First-principles data

Si diffusion in fcc Ir along the Σ3 (111) symmetric tilt grain boundary with tilt axis [1-10] by RPBE (remark: the same calculation in r2SCAN missed its lab check) -> segregation energy relative to the most stable site in bulk Ir (negative = favourable) -0.12 eV